DFT results

Crystal & Space group & Method & Result \\
\hline
SrSnTe2 & R-3m, no. 166 & r2SCAN+rVV10 shifted to the HSE06 gap & index of refraction at 589 nm for light polarized perpendicular to the c-axis 4.29; refractive index n in the crystallographic c direction at λ = 589 nm 3.76 \\
tantalum dioxyfluoride & Cc, no. 9 & r2SCAN shifted to the HSE06 gap & refractive index nb at 589 nm 1.82; refractive index n in the crystallographic c direction at λ = 589 nm 1.92; n(589 nm) for E ⊥ bc 2.12 \\
Sr6Au2N3Cl & P-3m1, no. 164 & r2SCAN shifted to the HSE06 gap & index of refraction at 589 nm for light polarized perpendicular to the c-axis 3.14; refractive index n in the crystallographic c direction at λ = 589 nm 3.57 \\
Cs2U2S5 & Cmce, no. 64 & r2SCAN+rVV10 shifted to the HSE06 gap & refractive index na at 589 nm 2.37; refractive index nb at 589 nm 3.26; refractive index n in the crystallographic c direction at λ = 589 nm 3.26 \\
Sr2GdOsO6 & C2/m, no. 12 & r2SCAN shifted to the HSE06 gap & 589 nm refractive index along an indicatrix axis inclined at 26° to a 2.25; n(589 nm) at 58° from c 2.26; refractive index for 589 nm light polarised at an angle of 35° to the b-axis 2.33 \\
Pa2PoO7 & R-3m, no. 166 & r2SCAN shifted to the HSE06 gap & index of refraction at 589 nm for light polarized perpendicular to the c-axis 2.42; refractive index n in the crystallographic c direction at λ = 589 nm 2.48 \\
Ca2MnPtO6 & C2/m, no. 12 & r2SCAN+U shifted to the HSE06 gap & 589 nm refractive index along an indicatrix axis inclined at 14° to a 3.36; refractive index for 589 nm light polarised at an angle of 13° to the b-axis 3.65; n(589 nm) at 25° from c 3.93 \\
Tl2CuAuCl6 & I4/mmm, no. 139 & r2SCAN shifted to the HSE06 gap + spin-orbit coupling & index of refraction at 589 nm for light polarized perpendicular to the c-axis 0.81; refractive index n in the crystallographic c direction at λ = 589 nm 2.62 \\
KNaGa2Cl8 & R-3, no. 148 & r2SCAN+rVV10 shifted to the HSE06 gap & index of refraction at 589 nm for light polarized perpendicular to the c-axis 1.70; refractive index n in the crystallographic c direction at λ = 589 nm 1.69 \\
Fr3NbTeS3 & R3m & r2SCAN+rVV10 shifted to the HSE06 gap & index of refraction at 589 nm for light polarized perpendicular to the c-axis 2.27; refractive index n in the crystallographic c direction at λ = 589 nm 2.38 \\
CaVTeO6 & P-31c, no. 163 & r2SCAN shifted to the HSE06 gap & index of refraction at 589 nm for light polarized perpendicular to the c-axis 2.07; refractive index n in the crystallographic c direction at λ = 589 nm 1.88 \\
BaCuTiSe3 & Cmcm, no. 63 & r2SCAN shifted to the HSE06 gap & refractive index na at 589 nm 3.64; refractive index nb at 589 nm 2.81; refractive index n in the crystallographic c direction at λ = 589 nm 3.34 \\
BaTaF7 & P21/m & r2SCAN shifted to the HSE06 gap & 589 nm refractive index along an indicatrix axis inclined at 10° to a 1.56; refractive index nb at 589 nm 1.56; refractive index at 589 nm approximately along c* 1.57 \\
Gd2Ni2O5 & P4/mmm, no. 123 & r2SCAN+U shifted to the HSE06 gap & index of refraction at 589 nm for light polarized perpendicular to the c-axis 2.43; refractive index n in the crystallographic c direction at λ = 589 nm 2.56 \\
Ag2GaBS4 & I-4, no. 82 & r2SCAN shifted to the HSE06 gap & index of refraction at 589 nm for light polarized perpendicular to the c-axis 2.68; refractive index n in the crystallographic c direction at λ = 589 nm 2.61 \\
SrB2S3O13 & Pnma & r2SCAN shifted to the HSE06 gap & refractive index na at 589 nm 1.62; refractive index nb at 589 nm 1.62; refractive index n in the crystallographic c direction at λ = 589 nm 1.61 \\
La7ReCl12 & R-3, no. 148 & r2SCAN+rVV10 shifted to the HSE06 gap & index of refraction at 589 nm for light polarized perpendicular to the c-axis 2.56; refractive index n in the crystallographic c direction at λ = 589 nm 2.23 \\
RbUO3Br & P21/m, no. 11 & r2SCAN shifted to the HSE06 gap & 589 nm refractive index along an indicatrix axis inclined at 26° to a 1.86; n(589 nm) at 40° from c 1.90; refractive index nb at 589 nm 1.99 \\
Ac2TiP2N6 & R-3m, no. 166 & r2SCAN shifted to the HSE06 gap & index of refraction at 589 nm for light polarized perpendicular to the c-axis 2.91; refractive index n in the crystallographic c direction at λ = 589 nm 2.82 \\
hilgardite-type Pb2B5O9I & - & r2SCAN shifted to the HSE06 gap & refractive index na at 589 nm 2.13; refractive index nb at 589 nm 2.20; refractive index n in the crystallographic c direction at λ = 589 nm 1.97 \\
copper(II) chromate & C2/c, no. 15 & r2SCAN shifted to the HSE06 gap & refractive index nb at 589 nm 2.08; n(589 nm) at 21° from c 2.34; 589 nm refractive index along an indicatrix axis inclined at 20° to a 2.35 \\
C13H10NO2P & C2, no. 5 & r2SCAN+rVV10 shifted to the HSE06 gap & n(589 nm) at 4° from c 1.72; refractive index nb at 589 nm 1.83; refractive index at 589 nm nearly normal to the bc plane 1.94 \\
tin niobate & R3m, no. 160 & r2SCAN shifted to the HSE06 gap & index of refraction at 589 nm for light polarized perpendicular to the c-axis 2.37; refractive index n in the crystallographic c direction at λ = 589 nm 2.44 \\
C22H14Cl2F4N6O2Zn & C2, no. 5 & r2SCAN+rVV10 shifted to the HSE06 gap & n(589 nm) at 11° from c 1.75; refractive index nb at 589 nm 1.87; 589 nm refractive index along an indicatrix axis inclined at 20° to a 2.00 \\
BaBeUN3 & P21/m, no. 11 & r2SCAN shifted to the HSE06 gap & n(589 nm) at 31° from c 2.40; 589 nm refractive index along an indicatrix axis inclined at 51° to a 2.62; refractive index for 589 nm light polarised at an angle of 20° to the b-axis 2.64 \\
SrLa2O4 & Cmcm, no. 63 & r2SCAN shifted to the HSE06 gap & refractive index na at 589 nm 2.01; refractive index nb at 589 nm 2.00; refractive index n in the crystallographic c direction at λ = 589 nm 1.95 \\
KLi2LaSb2 & P-3m1 & r2SCAN+rVV10 shifted to the HSE06 gap & index of refraction at 589 nm for light polarized perpendicular to the c-axis 5.44; refractive index n in the crystallographic c direction at λ = 589 nm 3.11 \\
BiCO3 & R-3m & r2SCAN shifted to the HSE06 gap + spin-orbit coupling & index of refraction at 589 nm for light polarized perpendicular to the c-axis 2.50; refractive index n in the crystallographic c direction at λ = 589 nm 3.21 \\
K2SnO2 & P212121 & r2SCAN shifted to the HSE06 gap & refractive index na at 589 nm 1.96; refractive index nb at 589 nm 2.08; refractive index n in the crystallographic c direction at λ = 589 nm 1.96 \\
Na3VO4·3H2O & R3, no. 146 & r2SCAN shifted to the HSE06 gap & index of refraction at 589 nm for light polarized perpendicular to the c-axis 1.69; refractive index n in the crystallographic c direction at λ = 589 nm 1.74 \\
GdYV2O8 & I-4m2, no. 119 & r2SCAN shifted to the HSE06 gap & index of refraction at 589 nm for light polarized perpendicular to the c-axis 2.03; refractive index n in the crystallographic c direction at λ = 589 nm 2.21 \\
Gd6RuCl10 & P-1, no. 2 & r2SCAN+rVV10 shifted to the HSE06 gap & 589 nm refractive index along an indicatrix axis inclined at 9° to a 1.48; refractive index for 589 nm light polarised at an angle of 23° to the b-axis 2.32; refractive index at 589 nm approximately along c* 2.52 \\